First-principles data

interstitial O near the interface of monoclinic HfO2(001) on amorphous SiO2, 2.1 Å into the monoclinic HfO2 from interface 1, bonded to 1 O at charge +2, bonded to 1 Hf + 2 Si at charge -2 by DFT-HSE06 (remark: one site in one model; a metastable level; includes a wider rearrangement of the stack; the defect moves or rebonds away from this site; not converged with the cell's size; this method missed its lab check) => (-1/-2) charge transition level above the VBM of amorphous SiO2 2.50 eV, trap depth below the conduction band of amorphous SiO2, -1/-2 transition 4.97 eV